Computed values

At the rev-vdW-DF2 level, the reaction TaH(NH3)Cp2* → TaH(NH2)Cp2* + H* on N-terminated ε-TaN(10-11) shows a N-H bond length in the transition state (breaking bond) of 1.50 Å, an imaginary frequency of the transition state (magnitude, rigid slab) of 1280 1/cm, a transition-state net Bader charge of the adsorbate of -1.31 e and a ZPVE correction to the forward barrier height of -0.21 eV.
At the rev-vdW-DF2 level, the reaction N2H4* + F* → NH2NH* + HF* on Ru(0001) precovered with 11.8 F per nm² (1.02 nm² cell) shows a N-H bond length in the transition state (breaking bond) of 2.04 Å, a H···F distance in the TS geometry (bond making) of 0.98 Å, an imaginary frequency of the transition state (magnitude, rigid slab) of 574 1/cm, a transition-state net Bader charge of the adsorbate of 0.12 e and a ZPVE correction to the forward barrier height of -0.10 eV.
At the rev-vdW-DF2 level, Hf(NH3)Cl3(a) → Hf(NH2)Cl3(a) + H(a) on HfN(100)-Hf/N (remark: the barrier may be too low, as DFT didn't follow the whole path) shows a N-H bond length in the transition state (breaking bond) of 1.28 Å, an imaginary frequency of the transition state (magnitude, rigid slab) of 1121 1/cm, a transition-state net Bader charge of the adsorbate of -0.76 e and a ZPVE correction to the forward barrier height of -0.15 eV.